Calculated properties

- CaY2Sb2Te in I4/mmm: r2SCAN+rVV10 net magnetization 0.00 Bohr magnetons per atom
- WAl2C3 in Cmc21: r2SCAN meta-GGA net magnetization 0.00 Bohr magnetons per atom
- Mg3Be4Te7 in P21: r2SCAN+rVV10 net magnetization 0.00 Bohr magnetons per atom
- tetragonal KTh2O2 in I4/mmm, #139: r2SCAN meta-GGA (remark: the magnetic order is undecided) net magnetization 0.14 Bohr magnetons per atom
- orthorhombic BaCd2O3 in Immm, #71: r2SCAN meta-GGA net magnetization 0.00 Bohr magnetons per atom
- monoclinic Rb4NiPtAs4 in C2/m, #12: HSE06 hybrid DFT net magnetization 0.00 Bohr magnetons per atom
- tetragonal CdBeS2 in I-42d, #122: r2SCAN+rVV10 net magnetization 0.00 Bohr magnetons per atom
- tetragonal BaZrRuGeO in P4/nmm, #129: r2SCAN meta-GGA net magnetization 0.00 Bohr magnetons per atom
- monoclinic TlBi5B10O24 in Pc, #7: HSE06+D3 net magnetization 0.00 Bohr magnetons per atom
- tetragonal Li4Be3ZnSb4 in I-42m, #121: r2SCAN meta-GGA net magnetization 0.00 Bohr magnetons per atom
- tetragonal VW4Ge in I4/mmm, #139: r2SCAN meta-GGA net magnetization 0.00 Bohr magnetons per atom
- orthorhombic GeMo2O6 in Pbcn, #60: r2SCAN meta-GGA net magnetization 0.00 Bohr magnetons per atom
- hexagonal Co3Ge in P-6m2, #187: DFT (PBEsol) net magnetization 0.00 Bohr magnetons per atom
- trigonal Cs2Pd9Pt4Rh2Te30 in P-3, #147: r2SCAN+rVV10 net magnetization 0.00 Bohr magnetons per atom
- monoclinic TlGaTe2 (thallium gallium telluride) in C2, #5: r2SCAN meta-GGA net magnetization 0.00 Bohr magnetons per atom
- trigonal W31N48 in P-31m, #162: BEEF-vdW net magnetization 0.00 Bohr magnetons per atom
- triclinic LiHg2Cd8RuS12 in P1, #1: r2SCAN+rVV10 net magnetization 0.00 Bohr magnetons per atom
- rhombohedral KSbTe2 in R-3m, #166: r2SCAN+rVV10 net magnetization 0.00 Bohr magnetons per atom
- rhombohedral ordered Mg2.8125Cd0.1875N2 in R3, #146: HSEsol net magnetization 0.00 Bohr magnetons per atom
- tetragonal NaLi2Al3Sb2Te2Br2 in P-4m2, #115: r2SCAN+rVV10 net magnetization 0.00 Bohr magnetons per atom
- triclinic Ba3ZnNb32O56 in P1, #1: r2SCAN meta-GGA net magnetization 0.00 Bohr magnetons per atom
- tetragonal PbHf2SiO8 in I-42m, #121: r2SCAN meta-GGA net magnetization 0.00 Bohr magnetons per atom
- alpha-hafnium nitride iodide: r2SCAN meta-GGA net magnetization 0.00 Bohr magnetons per atom
- Li2VS2 in P-3m1: r2SCAN meta-GGA net magnetization 0.00 Bohr magnetons per atom
- hexagonal Nb2Fe3Al in P63/mmc, #194: r2SCAN meta-GGA net magnetization 0.00 Bohr magnetons per atom
- Ti2MnCo in Fm-3m: r2SCAN meta-GGA net magnetization 0.00 Bohr magnetons per atom
- trigonal Ir2Zn in P-3m1, #164: r2SCAN+rVV10 net magnetization 0.00 Bohr magnetons per atom
- K2ZrO2(O2) in C2/c: r2SCAN meta-GGA net magnetization 0.00 Bohr magnetons per atom
- CrNb2AsTe3 in P21/m: r2SCAN meta-GGA (remark: the magnetic order is undecided) net magnetization 0.43 Bohr magnetons per atom
- trigonal CaLaBiO2F4 in P3m1, #156: PBE0 net magnetization 0.00 Bohr magnetons per atom
- monoclinic Rb5Ce2GdS8 in C2/m, #12: r2SCAN+rVV10 (remark: the magnetic order is undecided) net magnetization 0.44 Bohr magnetons per atom
- Li2C2 in Immm: r2SCAN+rVV10 net magnetization 0.00 Bohr magnetons per atom